Computed values

[r2SCAN meta-GGA] CsTaP2O8 (C2/m), neutral Cs vacancy, 48-atom cell, from the pure elements: defect formation energy = 6.74 eV
[DFT (PBEsol)] TaNi3 (R-3m), (0001) surface, 12.8 Å film: surface energy = 2.44 J m⁻²
[r2SCAN+rVV10] strontium hydride iodide, S_I center in a sheet, 1 in 8: total spin magnetic moment of the cell = 1 μ_B, maximum site-projected spin moment = 0.666 μ_B
[HSE06 hybrid DFT] SrFeO2Cl (1 0 0) (C2/m, #12), 9.5 Å film (remark: not the ground state): electron affinity (EA) = 4.42 eV
[HSE06 hybrid DFT] Ba2Sr2Ca3 (P-1): N(E) within ~0.2 eV of E_F = 1.054 states/eV per atom
[r2SCAN meta-GGA] CaAg4P2 (P42/mnm): mean atomic volume = 18.7 Å3/atom
[DFT (PBEsol)] SrCu (Pnma), La substituting for Sr (7-fold site), 1 in 16: N(E) within ~0.4 eV of E_F = 0.584 states/eV per atom
[SevenNet-l3i5 (machine-learned potential)] LuSeO3F (1 0 0) (P2_1/m, #11), 8.5 Å film: surface energy = 0.46 J m⁻²